DFT (LDA) run on PbCdRb2 [No. 63], neutral Rb vacancy defect, 32-atom supercell (remark: doubtful: the moment doesn't fit the electron count, so bands are partly filled on this k-mesh) finished: net spin moment of the cell = 0.698 μB, largest spin moment on one atom = 0.268 μB
DFT-PBEsol run on ordered In0.2Al0.8N [No. 44], neutral N vacancy defect (next to 2 Al and 2 In), 50-atom supercell finished: net spin moment of the cell = 1 μB, largest spin moment on one atom = 0.039 μB
DFT-PBEsol run on AlRuCrHf [No. 216], neutral antisite Hf on the Ru sublattice, 32-atom supercell (remark: doubtful) finished: net spin moment of the cell = 20 μB, largest spin moment on one atom = 2.691 μB
DFT (r2SCAN) run on GaAl4Sb5 [I-4], neutral Cu interstitial, 30-atom cell (remark: doubtful: the moment doesn't fit the electron count, so bands are partly filled on this k-mesh) finished: net spin moment of the cell = 0.853 μB, largest spin moment on one atom = 0.134 μB